Calculations on orthorhombic TaRh4In3 intermetallic [Pmmn, #59] with DFT (PBEsol) yield a shear modulus of 71 GPa and a Young modulus of 191 GPa. Calculations on tetragonal Hf8Si8PSe3S4 [P4mm, #99] with r2SCAN meta-GGA yield a theoretical density of 8.24 g/cm3, a decomposition energy (negative if stable) of 16 meV atom⁻¹, a cohesive energy per atom of 5.77 eV per atom and a DOS at the Fermi level of 0.18 per eV per atom.